{"compound": "CaF2", "space_group": "Fm-3m", "system": "Ag migration by the interstitial mechanism, path: the lowest for long-range travel, charge 0", "method": "PBEsol", "remark": "the supercell may bias an open shell's anisotropy; not checked against measurements", "slope of the migration barrier with tensile biaxial strain in the (001) plane (minimum over orientations) [meV/%]": -8, "slope of the migration barrier with tensile biaxial strain in the (001) plane (maximum over orientations) [meV/%]": 0, "slope of the migration barrier with tensile strain under uniaxial stress along [110] (minimum over orientations) [meV/%]": -36, "slope of the migration barrier with tensile strain under uniaxial stress along [110] (maximum over orientations) [meV/%]": 37}
{"compound": "free-standing pristine monolayer 1H-MoTe2", "system": "63-atom sheet supercell", "method": "r2SCAN+rVV10", "net spin moment [μB]": 0.00, "radius of the widest straight channel through the sheet (to the nuclei) [Å]": 2.05}
{"compound": "zincblende InP", "system": "tin-vacancy pair (Sn_In–Vac_P), charge +1, spin 1/2, about Cs symmetry, nucleus: P with 3 In at 2.56 to 2.57 Å and 1 Sn at 2.61 Å, 4.91 Å from the atom with the most spin, mean of 2 alike", "method": "HSE06", "remark": "this charge is never the stable one", "net spin on the atom (in its Voronoi cell) [electrons]": 0.051, "net s spin on the atom (in its PAW sphere) [electrons]": 0.006, "net p spin on the atom (in its PAW sphere) [electrons]": 0.024}
{"compound": "Re", "space_group": "P63/mmc", "system": "free-standing 0.65 nm diameter [0001] nanowire, 10 atoms per repeat", "method": "RPBE on rescaled r2SCAN geometries", "remark": "not checked against measurements", "excess energy over the bulk crystal (0 K) [eV/atom]": 1.736, "excess energy per nominal surface area (0 K) [J/m²]": 3.01}
{"compound": "an extra Co atom in amorphous SiO2 of low density", "system": "charge +1, mean over cells", "method": "r2SCAN", "remark": "the glass is a bond-switching model", "Bader charge of Co (at the start of migration) [e]": 0.81, "net spin moment (at the start of migration) [μB]": 2, "distance from Co to its nearest atom (at the start of migration) [Å]": 2.04, "strain energy of the glass (at the start of migration) [eV]": 0.54}
{"compound": "wurtzite GaN", "space_group": "P63mc", "system": "B on Ga's site next to Sc on Ga's site, charge +1, Cs symmetry, atom: the defect's B, with 3 N as neighbours", "method": "r2SCAN", "single-atom (Einstein) wavenumber (stiffest axis, with all other atoms held) [cm-1]": 865, "single-atom (Einstein) wavenumber (middle axis, with all other atoms held) [cm-1]": 814, "single-atom (Einstein) wavenumber (softest axis, with all other atoms held) [cm-1]": 633}
{"compound": "free-standing (100) slab of tetragonal (P42/nmc) HfO2 with 8 cation layers", "system": "indices based on a 3.6 × 3.6 × 5.2 Å unit cell, F substituted for 1 O per 37 Å² on each face, 2 F per O removed", "method": "HSE06 on r2SCAN+rVV10 geometries", "remark": "not checked against measurements; it may have no barrier to the lower form; only metastable; the k-mesh can miss a band edge", "electron affinity (from the bulk band edge, mean of both faces) [eV]": 2.91}
{"compound": "one Pt atom on free-standing monolayer 1H-MoS2 with one S vacancy in the upper face, at 4% biaxial tension", "system": "where it lands from below", "method": "r2SCAN+rVV10", "remark": "this method missed its lab check", "height above the sheet's mid-plane [Å]": -2.62}
{"compound": "amorphous In-Ga-Zn-O (In:Ga:Zn = 2:1:3)", "system": "O atom (bonded to 1 In, 1 Ga and 1 Zn; 3.94 Å from the defect) at an O vacancy holding two H (charge 0; as two H on metals; the missing O was bonded to 2 In and 2 Zn; nearest metals In at 2.2 Å, In at 2.2 Å, Zn at 2.4 Å, Zn at 3.1 Å and Zn at 3.1 Å)", "method": "r2SCAN", "remark": "not checked against measurements; a learned potential made the glass; with the core hole its sign may differ", "initial-state O 1s binding-energy shift (relative to its element's mean in the defect-free film) [eV]": 0.02, "initial-state O 1s binding-energy shift (relative to the same atom without the defect) [eV]": -0.04}
{"compound": "amorphous In-Ga-Zn oxide (In:Ga:Zn = 3:1:1)", "system": "H atom (of a hydroxyl; nearest O at 0.972 and 2.32 Å; its O has In at 2.21 Å (which has 6 O), In at 2.23 Å (6 O), In at 2.29 Å (6 O)) at interstitial H (charge +1; as a hydroxyl; nearest metals In at 2.6 Å, In at 2.6 Å, In at 2.6 Å, Ga at 2.7 Å and In at 2.8 Å)", "method": "r2SCAN", "remark": "such values missed their lab check, which had only other elements; a learned potential made the glass; includes a lasting rearrangement of the glass", "quadrupole coupling C_Q of ²H [MHz]": 0.281, "field-gradient asymmetry η": 0.04}
{"compound": "5.8 HBr nm⁻² on initially bare hexagonal La2O3(0001)", "system": "1.20 nm² surface cell", "method": "RPBE//r2SCAN+rVV10", "remark": "a rebuilt layer, which a real surface needn't reach", "shift of the vacuum level from the unmodified surface (against the potential deep in the slab) [eV]": 1.58}
{"compound": "adsorbate-free Cu (111) facet", "system": "Cl atom (bonded to 2 Al) of intact adsorbed Al2Cl6, surface coverage 1.14 nm⁻²", "method": "PBEsol ΔSCF on r2SCAN+rVV10 geometries", "remark": "not checked against measurements; partly dissociated, with a bond stretched by over 18%; at best metastable, as a reacted form is lower", "core-level Cl 2p3/2 binding-energy shift (relative to Cl bonded to 2 Al in gaseous Al2Cl6, after adding the adsorbate-free surface's work function) [eV]": -2.55}
{"compound": "amorphous In-Ga-Zn-O (In:Ga:Zn = 10:1:1)", "system": "O atom (bonded to 3 In and 1 Zn; 3.96 Å from the defect) at an O vacancy with one H 2.1 Å away (charge -1; as H on metal; the missing O was bonded to 3 In and 1 Zn; the metals nearest to the vacant site are In at 1.6 Å, In at 1.8 Å, Zn at 2.4 Å, In at 2.8 Å and In at 3.5 Å)", "method": "LAK on r2SCAN geometries", "remark": "such values missed their lab check; a learned potential made the glass; it may ionize in a larger cell; metals trap two of the electrons, and in HSE06 such forms are almost never as stable as charge +1; the sign means little, as η is near 1", "quadrupole coupling C_Q of ¹⁷O [MHz]": 1.47}
{"compound": "N-decorated V_O near the interface between the (001) face of monoclinic HfO2 and amorphous SiO2", "system": "at a depth of 2.5 Å in monoclinic HfO2 from interface 1", "method": "HSE06", "remark": "one site in one model", "net spin moment (charge state +5) [μB]": 0.00, "length of the N atom's shortest bond, to O (charge state +5) [Å]": 1.229, "intrinsic atomic orbital (IAO) charge of the N atom (charge state +5) [e]": 0.34}
{"compound": "amorphous SiO2 with 4.1 Si-CH3 per nm²", "system": "etch step (*O)2Si(CH3)2 + H2O(g) → (*O)2Si(CH3)(OH) + CH4(g) (H2O replacing CH3), at the Si that starts bonded to O at 1.64, O at 1.65, C at 1.84 and C at 1.85 Å, whose 1.85 Å bond breaks, 1.45 nm² cell", "method": "HSE06-D3(BJ)//r2SCAN+rVV10 with a ωB97M-V cluster correction", "remark": "r2SCAN+rVV10 missed its lab check on barriers; may include the release of crowding strain; one patch of a glass that a learned potential made; one site of one small amorphous model", "activation barrier (from the adsorbed state) [eV]": 2.43}
{"compound": "anatase (TiO2)", "system": "magnesium-hydrogen pair (Mg_Ti–H_i), charge 0, spin 1/2, about Cs symmetry, nucleus: O with 2 Ti at 2.06 Å and 1 Mg at 2.18 Å, with the most spin", "method": "r2SCAN on HSE06 geometries", "remark": "this charge is never the stable one", "quadrupole coupling eQVzz/h of ¹⁷O [MHz]": -13.8, "net spin on the atom (in its Voronoi cell) [electrons]": 0.839}
{"compound": "one F atom on free-standing graphene with a trivacancy", "method": "r2SCAN+rVV10", "remark": "not checked against measurements; roughly relaxed, and needn't be a minimum or a saddle", "energy relative to the free atom (held at the neck of the widest channel) [eV]": -4.30}
{"compound": "amorphous ZrF4", "system": "reaction Zr(OCH3)2* + 2 F* → Zr vacancy + ZrF2(OCH3)2(g) at a top Zr atom (originally bonded to 6 F), 1.39 nm² surface cell", "method": "r2SCAN+rVV10", "remark": "not checked against measurements; one site of one small amorphous model", "desorption energy of the etch product [eV]": 3.56}
{"compound": "amorphous InGaZnO4", "system": "In atom (bonded to 5 O; 3.46 Å from the defect) at an O vacancy with one H 2.2 Å away (charge -1; as H on metal; the missing O was bonded to 1 In, 1 Ga and 1 Zn; the metals nearest to the vacant site are In at 1.6 Å, Ga at 1.7 Å, Zn at 2.5 Å, Zn at 2.7 Å and Ga at 3.7 Å)", "method": "r2SCAN", "remark": "such values missed their lab check, which had only other elements; a learned potential made the glass; metals trap two of the electrons, and in HSE06 such forms are almost never as stable as charge +1", "quadrupole coupling C_Q of ¹¹⁵In [MHz]": 194, "field-gradient asymmetry η": 0.62}
{"compound": "diamond-cubic Ge", "system": "ruthenium substitutional, at the measured lattice, charge -1, spin 1/2, about C3v symmetry, nucleus: Ge with 4 Ge at 2.44 to 2.45 Å, 10.16 Å from the atom with the most spin, mean of 3 alike", "method": "DD-PBE0 on HSE06 geometries", "remark": "sensitive to the k-mesh; the isotropic part lacks core polarization", "isotropic ⁷³Ge hyperfine coupling a [MHz]": -10.2, "axial ⁷³Ge hyperfine coupling b (A∥ = a + 2b) [MHz]": -0.28}
{"compound": "otherwise H-covered diamond(001)-2×1", "system": "reaction H(g) + F* → HF(g) (abstraction by a radical) at a surface C atom, neighbouring C site occupied by H, cell area 1.01 nm²", "method": "rev-vdW-DF2//r2SCAN+rVV10", "remark": "r2SCAN+rVV10 missed its lab check on barriers", "activation barrier (from the adsorbed state) [eV]": 0.72, "transition-state energy (relative to the separated reactants) [eV]": 0.65, "reverse barrier (from the adsorbed products) [eV]": 1.90, "overall barrier (largest rise from any state to a later one, desorption included) [eV]": 0.72}
{"compound": "amorphous Ga-Zn oxide (Ga:Zn = 1:1)", "system": "Zn atom (bonded to 4 O; 3.65 Å from the defect) at interstitial H (charge -1; as a hydroxyl; nearest metals Ga at 2.5 Å, Ga at 2.6 Å, Zn at 2.6 Å, Zn at 2.9 Å and Zn at 3.4 Å)", "method": "LAK on r2SCAN geometries", "remark": "such values missed their lab check; a learned potential made the glass; metals trap two of the electrons; includes a lasting rearrangement of the glass", "quadrupole coupling C_Q of ⁶⁷Zn [MHz]": -22.9}
{"compound": "splitting of surface-bound SiClI2 into surface-bound SiI2 and one chlorine adatom on the nickel/silicon-terminated (010) face of NiSi (b the shortest axis, c the longest)", "method": "harmonic transition-state theory on optB88-vdW//rev-vdW-DF2", "remark": "the same calculation in rev-vdW-DF2 missed its lab check on barriers", "log10 of the forward rate constant in s⁻¹ (200 °C)": 8.7, "log10 of the forward rate constant in s⁻¹ (300 °C)": 9.4, "log10 of the forward rate constant in s⁻¹ (400 °C)": 9.9, "log10 of the backward rate constant in s⁻¹ (300 °C, per site at unit coverages)": 2.7}
{"compound": "gas-phase reaction of MoO2I2 with CH3CH(CH3)OH giving MoO2(CH3CH(CH3)O)I and HI", "method": "r2SCAN-D4//ωB97X-D3(BJ)", "remark": "the same calculation in ωB97M-V missed its lab check on activation energies", "activation enthalpy at 298 K (from separated reactants, singlet path) [kJ/mol]": 18.8}